Calculated properties

Calculations on GdS2 in P21/c with DFT (r2SCAN) yield a net magnetic moment of 0.00 μB per atom.
Calculations on tetragonal CuMnSbO<sub>6</sub> in No. 102 with r²SCAN+U yield a net magnetic moment of 0.00 μB per atom.
Calculations on rhombohedral Ba<sub>3</sub>Mn<sub>2</sub>RuO<sub>9</sub> in No. 160 with r²SCAN+U yield a net magnetic moment of 0.00 μB per atom.
Experimentally, Fe2C (ε) has a saturation moment per atom of 1.15 μB. Calculations on eta carbide (Fe<sub>2</sub>C) with DFT (r2SCAN) yield a net magnetic moment of 1.28 μB per atom.
With r²SCAN+U, we obtain for monoclinic La<sub>2</sub>NiPdO<sub>6</sub> in No. 14 a net magnetic moment of 0.00 μB per atom.
Calculations on trigonal Ni<sub>2</sub>PdF<sub>6</sub> in No. 162 with r²SCAN+U yield a net magnetic moment of 0.22 μB per atom.
Calculations on trigonal Ba<sub>3</sub>Fe<sub>2</sub>IrO<sub>9</sub> in No. 164 with r²SCAN+U yield a net magnetic moment of 0.00 μB per atom.
Calculations on cubic lead manganese tungstate in Fm3̄m with r²SCAN+U yield a net magnetic moment of 0.00 μB per atom.